{"formula": "PtSn2", "sg": "P21/c", "case": "(010) surface, 9.9 Å film", "xc": "r²SCAN+SOC", "remark": "doubtful: it includes the strain energy of another functional's geometry", "surface energy γ [J/m²]": 0.9}